When Be₂Y₂SiO₇ [P4̄2₁m] is calculated with DFT-r2SCAN, the D_calc is 4.42 g/cm³, the signed distance to the hull of all other phases (positive above) is -18 meV/atom and the atomisation energy per atom is 6.81 eV/atom. Experiment gives it a density of 4280 kg/m³.
When InCd₂LiTe₄ [I4̄2m] is calculated with r²SCAN+rVV10, the D_calc is 5.30 g/cm³, the signed distance to the hull of all other phases (positive above) is -1 meV/atom and the atomisation energy per atom is 2.75 eV/atom.
When TaAu₃Te₄ [P4̄3m] is calculated with r²SCAN+rVV10, the D_calc is 8.88 g/cm³, the signed distance to the hull of all other phases (positive above) is 5 meV/atom and the atomisation energy per atom is 3.92 eV/atom.
When CdZn4S5 [P3m1] is calculated with DFT-r2SCAN, the D_calc is 4.29 g/cm³, the signed distance to the hull of all other phases (positive above) is 23 meV/atom and the atomisation energy per atom is 3.10 eV/atom.
When Pt₉Pd₆P₂ [R3̄] is calculated with DFT-r2SCAN, the D_calc is 15.73 g/cm³, the signed distance to the hull of all other phases (positive above) is 33 meV/atom, the atomisation energy per atom is 5.06 eV/atom and the N(EF) is 0.57 per eV per atom.
We ran DFT-r2SCAN on TaCu₂KS₄ [Ama2] and found that its D_calc is 4.17 g/cm³, its signed distance to the hull of all other phases (positive above) is -6 meV/atom and its atomisation energy per atom is 4.56 eV/atom.
When Mg₃N [P6₃/mmc] is calculated with DFT-r2SCAN, the D_calc is 2.13 g/cm³, the signed distance to the hull of all other phases (positive above) is 87 meV/atom, the atomisation energy per atom is 2.97 eV/atom and the N(EF) is 0.23 per eV per atom.
We ran DFT-r2SCAN on Nb2Pd3S8 [Pbam] and found that its D_calc is 4.67 g/cm³, its signed distance to the hull of all other phases (positive above) is -17 meV/atom and its atomisation energy per atom is 4.58 eV/atom.